Calculations on a two-dimensional crystal of 1T-TiSe2 [P-3m1] (4L) with PBE yield a DOS within ~0.2 eV of E_F of 0.300 states/eV per atom. Calculations on the (100) surface of RuCoGeSi [P21] (13.9 Å film) with r2SCAN yield a DOS within ~0.2 eV of E_F of 0.395 states/eV per atom, a spin polarization near the Fermi level of -5.93 % and a max. atomic spin moment m_s of 1.006 Bohr magnetons. With PBEsol, we obtain for Nb2W5 [C2/m] a DOS within ~0.2 eV of E_F of 0.422 states/eV per atom. With LDA, we obtain for ZrTiSi2 [P21/m] a DOS within ~0.2 eV of E_F of 0.289 states/eV per atom. With PBE, we obtain for the Ag3Sb(100) surface [Pmmn] (film thickness 12.0 Å) a DOS within ~0.2 eV of E_F of 0.264 states/eV per atom. Calculations on GaBNSb [R3m] with PBE yield a DOS within ~0.2 eV of E_F of 0.123 states/eV per atom. With r2SCAN, we obtain for PdSi [P213] a DOS within ~0.2 eV of E_F of 0.295 states/eV per atom. Calculations on the Zr2AlN3(001) surface [I4/mmm] (film thickness 13.3 Å) with r2SCAN yield a DOS within ~0.2 eV of E_F of 0.333 states/eV per atom. With PW91, we obtain for ZrTiC [R3m] a DOS within ~0.2 eV of E_F of 0.532 states/eV per atom and an average electron speed at the Fermi level of 3.288 10⁵ m/s. Calculations on a slab cut parallel to the (110) plane of MgAu (≈9-Å-thick layer) with PBE yield a DOS within ~0.2 eV of E_F of 0.367 states/eV per atom. Calculations on the CuO(101) surface [P42/mmc] (film thickness 7.7 Å) with RPBE yield a DOS within ~0.2 eV of E_F of 0.698 states/eV per atom. Calculations on the BaTl2(11-20) surface [P63/mmc] (film thickness 7.9 Å) with PBEsol yield a DOS within ~0.2 eV of E_F of 0.958 states/eV per atom. With PBEsol, we obtain for the Fe2O3(0001) surface [R-3c] (film thickness 4.4 Å) (remark: doubtful) a DOS within ~0.2 eV of E_F of 0.822 states/eV per atom, a spin polarization near the Fermi level of 26.37 % and a max. atomic spin moment m_s of 2.404 Bohr magnetons. With PBEsol, we obtain for MoP2 [Cmc21] a DOS within ~0.2 eV of E_F of 0.174 states/eV per atom. With vdW-DF-C09, we obtain for a two-dimensional crystal of HfSeTe [P3m1] (1 monolayer) a DOS within ~0.2 eV of E_F of 0.205 states/eV per atom. With vdW-DF, we obtain for the Ni3Sn2Bi2(001) surface [C2/m] (film thickness 10.5 Å) a DOS within ~0.2 eV of E_F of 0.523 states/eV per atom. Calculations on the SnSi2(110) surface [I4/mmm] (film thickness 11.8 Å) with PW91+SOC (remark: doubtful: the k-mesh, or the interpolation on it, may be too coarse) yield a DOS within ~0.2 eV of E_F of 0.427 states/eV per atom. Calculations on the fcc Ir(111) surface [Fm-3m] (film thickness 4.5 Å) with BLYP yield a DOS within ~0.2 eV of E_F of 1.499 states/eV per atom. Calculations on the RuPt(11-20) surface [P-6m2] (film thickness 8.2 Å) with PBEsol yield a DOS within ~0.2 eV of E_F of 1.410 states/eV per atom. Calculations on a sheet of NbWTe4 [Cm] (1 layer) with vdW-DF-cx yield a DOS within ~0.2 eV of E_F of 0.676 states/eV per atom. Calculations on the CaF2-type NiSi2(110) surface (film thickness 3.8 Å) with PBE (remark: doubtful) yield a DOS within ~0.2 eV of E_F of 0.282 states/eV per atom. With optB88-vdW, we obtain for the (001) surface of HfNbN2 [Pmmn] (15.8 Å film) a DOS within ~0.2 eV of E_F of 0.346 states/eV per atom. Calculations on the BaNiS2(001) surface [P4/nmm] (film thickness 8.8 Å) with LDA yield a DOS within ~0.2 eV of E_F of 0.453 states/eV per atom. With LDA, we obtain for a sheet of BiVP2Br2 [Pm] (1 layer) (remark: doubtful) a DOS within ~0.2 eV of E_F of 0.342 states/eV per atom. Calculations on TiVSi4 [F222] with LDA yield a DOS within ~0.2 eV of E_F of 0.316 states/eV per atom. With PBE, we obtain for ordered NiGe0.5Si0.5 [P21/m] a DOS within ~0.2 eV of E_F of 0.292 states/eV per atom. With PBE, we obtain for the NiZnAl2(100) surface [P21/m] (film thickness 18.6 Å) a DOS within ~0.2 eV of E_F of 0.386 states/eV per atom. With LDA, we obtain for AlSb [I-4m2] a DOS within ~0.2 eV of E_F of 0.399 states/eV per atom and an average electron speed at the Fermi level of 11.37 10⁵ m/s. Calculations on the RbFe2As2(101) surface [I4/mmm] (film thickness 7.2 Å) with PBE yield a DOS within ~0.2 eV of E_F of 0.746 states/eV per atom, a spin polarization near the Fermi level of -49.85 % and a max. atomic spin moment m_s of 2.202 Bohr magnetons. With PBE, we obtain for the PdPb2Sn2(100) surface [P2/c] (film thickness 12.0 Å) (remark: doubtful) a DOS within ~0.2 eV of E_F of 0.474 states/eV per atom. With PBEsol, we obtain for the (100) surface of epsilon-Ag3Sn [Pmmn] (9.6 Å film) a DOS within ~0.2 eV of E_F of 0.269 states/eV per atom. With r2SCAN, we obtain for the Sn(110) surface [Fm-3m] (film thickness 6.8 Å) a DOS within ~0.2 eV of E_F of 0.390 states/eV per atom.